First-principles data

Q: What does r²SCAN give for LuRhF7 in P21?
A: The CBM effective mass is 21.00 m0.

Task: estimate the r2SCAN+rVV10 result for Cm4Po3S4 in C2/m.
Answer: CBM effective mass 0.32 m0

Q: What does r2SCAN+rVV10 give for Na3TbBi2Se6 in C2/m?
A: The CBM effective mass is 0.50 m0.

Q: What does r²SCAN give for Ho2ZnS4 in Pnma?
A: The CBM effective mass is 0.66 m0.

Task: estimate the r2SCAN+rVV10 result for K2TcBr6 in Fm-3m.
Answer: CBM effective mass 1.60 m0

Q: What does r2SCAN+rVV10 give for Na2In2GeSe6 in Cc?
A: The CBM effective mass is 0.37 m0.

Task: estimate the r²SCAN result for BeGeP2 in I-42d.
Answer: CBM effective mass 0.41 m0

Task: estimate the r²SCAN result for TlZrS2F in P21/m.
Answer: CBM effective mass 0.96 m0

Task: estimate the r2SCAN+U result for double perovskite Pr2CoTiO6.
Answer: CBM effective mass 4.50 m0

Q: What does r2SCAN+rVV10 give for SmYS2I2 in Pmm2?
A: The CBM effective mass is 1.20 m0.

Q: What does r2SCAN+rVV10 give for difluorobenzene in P21/c?
A: The CBM effective mass is 5.80 m0.

Task: estimate the r2SCAN+rVV10 result for TlEuBr3 in Cmcm.
Answer: CBM effective mass 0.48 m0